Computed values

Calculations on the reaction MoOF4 → MoOF3* + F* at a full inhibitor layer of bis(dimethylamino)dimethylsilane (bound by SiMe2(NMe2)2 + H* → SiC4H12N* + C2H7N; 2.1 per nm²) on a-SiO₂ with an OH site density of 4.1 sites/nm² (1.45 nm² cell, gas at 10 Pa) with transition-state theory on HSE06-D3(BJ)//r²SCAN+rVV10 (remark: not checked against measurements; a product has no bond to the surface, and might desorb; from a constrained structure, not a true saddle; one patch of a glass that a learned potential made; the product can fall back, so it assumes a further step that takes 1 s; the slab has a lower form; with estimated vibrations) yield a lg(r_net / s⁻¹) per site, competing pathways excluded, T = 250 °C of -8.6, a lg(r_net / s⁻¹) per site, competing pathways excluded, T = 400 °C of -8.1 and a lg(r_net / s⁻¹) per site, competing pathways excluded, T = 550 °C of -9.2.